At the HSE03 level, TaNi<sub>2</sub>B<sub>4</sub> (Immm) (under 3 GPa pressure) shows a density of states within about 0.2 eV of the Fermi level of 0.278 states/eV per atom.
At the WC level, rock-salt TaC shows a density of states within about 0.2 eV of the Fermi level of 0.312 states/eV per atom and a mean Fermi velocity of 9.629 10⁵ m/s.
At the optB88-vdW level, La<sub>3</sub>Cu<sub>2</sub>Sn<sub>4</sub> (C2/m) shows a density of states within about 0.2 eV of the Fermi level of 0.471 states/eV per atom.
At the TPSS level, Cr<sub>2</sub>Rh<sub>3</sub> (I4/mmm) shows a density of states within about 0.2 eV of the Fermi level of 0.980 states/eV per atom.